First-principles data

rhombohedral CaNi₂RuO₆ (space group R3, no. 146), substitutional Al impurity at the Ru site, 1 out of 4 by DFT (PBEsol) (remark: doubtful) -> mean density of states in a window of roughly ±0.4 eV centred on EF 0.514 states/eV per atom, electron spin polarization in an energy window around EF 1.82 %, net μ_spin per cell 2.628 μB, max. atomic spin moment ms 1.106 μB
hexagonal Hf₄SbAs₂P (space group P-6m2, no. 187) by MACE-MPA-0 (machine-learned potential) -> elastic constant C44 109.7 GPa, isotropic Poisson ratio (VRH) 0.283, polycrystalline longitudinal sound velocity 4.425 km s⁻¹, polycrystalline transverse sound velocity 2.432 km s⁻¹, Debye temperature (elastic) 295.9 K